Computed values

Formula & System & Functional & Remark & Hf 4f7/2 relative binding energy (substrate line set to zero) [eV] & Hf 4f7/2 CLS in the initial-state approximation, relative to the substrate peak [eV] & Hf 4f7/2 XPS shift due to final-state effects, measured from the substrate's own peak [eV] \\
\hline
amorphous HfO$_{2}$ surface with OH at an areal density of 6.7 nm⁻² & surface Hf atom (bonded to 6 O, and to O of the adsorbate; 3.3 Å below the adsorbate-free surface's top heavy atom; one of 2 alike) beside intact adsorbed hexafluoroacetylacetone (enol), coverage = 0.84/nm2 & r²SCAN ΔSCF on r²SCAN+rVV10 geometries & its lab check passed, but had no case like this; one small patch, and a learned potential made the glass; at best metastable, as a reacted form is lower; a bond of the surface opens; less sure for a transition metal in a compound & 0.48 & 0.47 & 0.01 \\